1. rhombohedral Cu1 Sb3(0001) surface (No. 166): r²SCAN+rVV10 surface energy 0.6 J/m2
2. hexagonal tantalum digermanide (No. 180): r²SCAN+rVV10 width of the hyperbolic range of photon energy 0.00 eV, chroma C* 2, lightness L* 80, redness a* -2, yellowness b* 1, least plasma energy over polarisations 3.80 eV
3. tetragonal Hf1 Sc1 Sn1 (No. 129): r²SCAN width of the hyperbolic range of photon energy 0.00 eV, chroma C* 3, lightness L* 79, redness a* 0.00, yellowness b* 3, least plasma energy over polarisations 1.63 eV
4. orthorhombic C2 In1 Zr4 (No. 63): r²SCAN shear modulus 92.8 GPa, Young's modulus 231 GPa
5. tetragonal Al4 Cd1 S1 Sb4 (No. 82), temperature: 300: r²SCAN+rVV10 lattice thermal conductivity along c at 300 K by the Boltzmann equation in r2SCAN 5.77 W/(m K)
6. orthorhombic Al1 Ga2 N3 (No. 36), temperature: 300, grain: 20: r²SCAN lattice thermal conductivity along c at 300 K by the Boltzmann equation in r2SCAN 123.09 W/(m K)
7. orthorhombic Co1 Sc3 Si2 (No. 62): r²SCAN density 3.90 g/cm³, energy above competing phases 62 meV/atom, cohesive energy 5.06 eV/atom, states at Fermi level 0.48 per eV per atom
8. tetragonal Ga2 Ta1 Zn1 (No. 123): r²SCAN density 10.48 g/cm³, energy above competing phases 116 meV/atom, cohesive energy 3.87 eV/atom, states at Fermi level 0.42 per eV per atom